Simulation summary

CH2N_ads → HCN_ads + H_ads on aluminum-terminated RuAl(100) by optB88-vdW//rev-vdW-DF2 (remark: not checked against measurements) → ΔE of reaction with adsorbates at infinite separation 0.36 eV
cleavage of oxygen from surface-bound CH3N(CH3)CH2CH(CH2)O, with CH3N(CH3)CH2CHCH2 and O both staying adsorbed, on θ-CuAl2(001) terminated by aluminum by rev-vdW-DF2 (remark: not checked against measurements; the surface itself rearranges) → ΔE of reaction with adsorbates at infinite separation -1.13 eV
α-cristobalite SiO2(101) with 4.9 single silanols per nm², etch step (*O)3Zr(OH) + HF(g) → (*O)3ZrF + H2O(g) (HF replacing OH; Zr in place of the reacting Si atom), 1.63 nm² cell by rev-vdW-DF2//r²SCAN+rVV10 (remark: not checked against measurements) → ΣE(isolated products) − ΣE(isolated reactants) -0.50 eV, reaction energy ΔEr (free reactants to adsorbed products, desorption excluded) -1.17 eV, desorption energy E_des of the volatile product 0.68 eV
decomposition of surface-bound CH3C(CH)OH to surface-bound CH3C(C)OH and hydrogen adatom on Rh(111) by r²SCAN+rVV10//rev-vdW-DF2 (remark: not checked against measurements; the slab's lower magnetic state isn't used) → ΔE of reaction with adsorbates at infinite separation -0.49 eV
silicon (001)-2x1 passivated with hydrogen except at the sites involved, reaction SnCl2(g) → SnCl2* (addition to dangling bonds; the Sn atom bridges the two sites) at the two atoms of one dimer (bare Si and bare Si), 2.36 nm² cell by r²SCAN+rVV10 (remark: not checked against measurements) → product energy relative to the isolated reactants -1.57 eV
borosilicate glass with a 4:15 molar ratio of boron to silicon (model composition Si30B8O72), reaction B-O + HF → B-F + H-O of one molecule with one B-O bond, at one 1.36 Å bond picked as typical, with the attacked B bonded to 3 O, and the leaving O to 1 B and 1 Si at an angle of 145° to the bond by rev-vdW-DF2 on r²SCAN+rVV10 geometries (remark: the same calculation in r2SCAN+rVV10 missed its lab check on reaction energies; the glass is a bond-switching model; the attacked bond doesn't fully break) → E(product) − E(empty glass) − E(free molecule) -0.15 eV
SiHF3_ads → SiHF2_ads + F_ads on silicon-terminated CoSi2(111) by RPBE//rev-vdW-DF2 (remark: not checked against measurements) → ΔE of reaction with adsorbates at infinite separation -0.01 eV
PO* → O* + P* on Co/Si-terminated CoSi(100) by RPBE//rev-vdW-DF2 (remark: not checked against measurements) → ΔE of reaction with adsorbates at infinite separation -0.13 eV
Ta(C2H5)I4_ads → Ta(C2H4)I4_ads + H_ads on aluminum-terminated Al3Ta(110) by optB88-vdW//rev-vdW-DF2 (remark: this method puts whole depositions too far uphill) → ΔE of reaction with adsorbates at infinite separation 0.50 eV
otherwise uncovered germanium (001) surface with 2×1 periodicity, reaction C2H5* → H* + C2H4(g) (β-hydride elimination; the group's β H atom goes to a surface Ge atom that is two bonds from its site) at the two atoms of one dimer (Ge-C2H5 and Ge-H), 2.56 nm² cell by r²SCAN+rVV10 (remark: not checked against measurements) → reaction energy including product desorption 1.97 eV, ΔEr to the adsorbed product state, prior to desorption 1.28 eV, energy of desorption of the gaseous product 0.69 eV
BBB_ads → B2_ads + B_ads on silicon-terminated TiSi2(111) with the C54 structure by optB88-vdW//rev-vdW-DF2 (remark: not checked against measurements; the surface itself rearranges) → ΔE of reaction with adsorbates at infinite separation -0.28 eV
CH2CCHCH* + O* -> CH2CCHC* + OH* on Ir (111) by RPBE//rev-vdW-DF2 (remark: not checked against measurements) → ΔE of reaction with adsorbates at infinite separation 0.24 eV
monolayer WSe2, etch step F2(g) → 2 F (together on 1 Se) (F2 breaking its F-F bond), 1.51 nm² cell by r²SCAN+rVV10 (remark: not checked against measurements) → ΔE_rxn (separated reactants → product) -2.04 eV
bare TiN(111), ending in Ti, etch step XeF2(g) → F (on 3 Ti) + XeF (near the surface, with no covalent bond to it) (XeF2 breaking its Xe-F bond), 0.93 nm² cell by r²SCAN+rVV10 (remark: not checked against measurements; its electronic state is in doubt; r2SCAN+rVV10's magnetism here may be an artefact) → ΔE_rxn (separated reactants → product) -5.50 eV
bare Ru(0001), reaction NiCp2 → Ni(C5H5)* + C5H5* (NiCp2 = bis(cyclopentadienyl)nickel), 1.01 nm² cell by r²SCAN+rVV10 (remark: not checked against measurements) → energy change from isolated reactants to adsorbed products, surface annealed -4.19 eV
amorphous Al2O3 with 7.2×10¹⁴ OH/cm², reaction acetone → acetone* (bound by its C and its O), 1.11 nm² cell by r²SCAN+rVV10 (remark: not checked against measurements; one patch of a glass that a learned potential made; the slab has a lower form) → energy change from isolated reactants to adsorbed products, surface annealed -0.86 eV
CHNH* dissociation into CH* and NH* on the Al/Ni-terminated NiAl(110) surface by rev-vdW-DF2 (remark: not checked against measurements) → ΔE of reaction with adsorbates at infinite separation -0.35 eV
CH3OH* → CH3* + OH* on Si-terminated tetragonal WSi2(112) by optB88-vdW//rev-vdW-DF2 (remark: not checked against measurements) → ΔE of reaction with adsorbates at infinite separation -2.35 eV
amorphous TiO2 with 4.1×10¹⁴ OH/cm², reaction O-H* + MoCl5 → O-MoCl4* + HCl at a full inhibitor layer of butanethiol (bound by BuSH + OH* → C4H9S* + H2O; 2.7 per nm²), less one molecule per cell,, 1.46 nm² cell by rev-vdW-DF2//r²SCAN+rVV10 (remark: not checked against measurements; one patch of a glass that a learned potential made; other bonds change too; the separated products may be too high) → ΔEr for non-interacting reactants going to non-interacting products -1.08 eV
decomposition of surface-bound CH3CHCH2 to surface-bound CH3CHCH and hydrogen adatom on W(110) by r²SCAN+rVV10//rev-vdW-DF2 (remark: not checked against measurements) → ΔE of reaction with adsorbates at infinite separation -0.78 eV
amorphous HfO2 with 6.7×10¹⁴ OH/cm², reaction O-H* + MoF6 → O-MoF5* + HF (with that O pulled off the surface), 1.19 nm² cell by optB88-vdW//r²SCAN+rVV10 (remark: not checked against measurements; one patch of a glass that a learned potential made; other bonds change too) → ΔE, separated reactants → adsorbed products -1.89 eV, ΔEr for non-interacting reactants going to non-interacting products -1.18 eV, energy required to desorb the gaseous product 0.71 eV
decomposition of surface-bound SiH2Cl to surface-bound SiHCl and hydrogen adatom on Mo(110) by optB88-vdW//rev-vdW-DF2 (remark: not checked against measurements) → ΔE of reaction with adsorbates at infinite separation -0.42 eV
the reaction CHCC* → CH* + C2* on Al-terminated Al3Ti(110) by r²SCAN+rVV10//rev-vdW-DF2 (remark: not checked against measurements) → ΔE of reaction with adsorbates at infinite separation 0.78 eV
the reaction Co(tmeda)Cl2* + AlH(CH3)2* → Co(tmeda)Cl* + AlH(CH3)2Cl* on Al/Co-terminated CoAl(110), tmeda: tetramethylethylenediamine by RPBE//rev-vdW-DF2 (remark: this method puts whole depositions too far uphill; may include the slab's own magnetism) → ΔE of reaction with adsorbates at infinite separation -0.34 eV
amorphous Si3N4, reaction Si-N + H2 → Si-H + H-N of one molecule with one Si-N bond, at one 1.75 Å bond picked as typical, with the attacked Si bonded to 4 N, and the leaving N to 3 Si at angles of 113° and 123° to the bond by r²SCAN+rVV10 (remark: this method missed its lab check on reaction energies; a learned potential made the glass; the attacked bond doesn't fully break) → E(product) − E(empty glass) − E(free molecule) 1.10 eV
the reaction Ta(NH2)Br2* → Ta(NH2)Br* + Br* on N-terminated ε-TaN(10-11) by RPBE//rev-vdW-DF2 (remark: this method puts whole depositions too far uphill) → ΔE of reaction with adsorbates at infinite separation -0.68 eV
clean Co(0001), reaction [C4H9S]* + MoO2Cl2 → Cl* + [C4H9S]MoO2Cl at a full inhibitor layer of butanethiol (bound by BuSH → C4H9S* + ½ H2; 6.1 per nm²), 1.47 nm² cell by r²SCAN+rVV10 (remark: not checked against measurements) → ΔE, separated reactants → adsorbed products 0.40 eV
clean Si(001)-2×1, strained by −3.0% in its plane, with its top layer of As, reaction 2 As (top layer) → As2(g) + a dimer vacancy (desorption of a group V dimer) at the two atoms of one dimer (bare As and bare As), 2.22 nm² cell by RPBE//r²SCAN+rVV10 (remark: not checked against measurements; for the first to leave a perfect terrace) → reaction energy including product desorption 4.37 eV
N(CH3)2 ligand transfer from adsorbed Ti(N(CH3)2)Cl2 to the Al-terminated γ-TiAl(110) surface to leave adsorbed TiCl2 by optB88-vdW//rev-vdW-DF2 (remark: this method puts whole depositions too far uphill) → ΔE of reaction with adsorbates at infinite separation 0.32 eV
amorphous SiC:H with a hydrogen content of 42 at.% (simulation cell Si40C44H60), reaction Si-CH3 + HCl → Si-Cl + CH4 of one molecule with one Si-CH3 bond, at one 1.87 Å bond picked for a low transition state, with the attacked Si bonded to 1 H and 3 C, and the leaving C to 3 H and 1 Si at angles of 107°, 112° and 114° to the bond by r²SCAN on r²SCAN+rVV10 geometries (remark: the same calculation in r2SCAN+rVV10 missed its lab check on reaction energies; the glass is a bond-switching model) → ΔE_rxn (vs. free molecule + empty glass, by-product removed to the gas phase, negative = favourable) -1.23 eV
MoO2* → MoO* + O* on the Mo/N-terminated β-Mo2N(001) surface by r²SCAN+rVV10//rev-vdW-DF2 (remark: this method puts whole depositions too far uphill) → ΔE of reaction with adsorbates at infinite separation 1.67 eV
the reaction SiH4* → SiH3* + H* on Si-terminated Mo5Si3(110) by optB88-vdW//rev-vdW-DF2 (remark: not checked against measurements) → ΔE of reaction with adsorbates at infinite separation -0.76 eV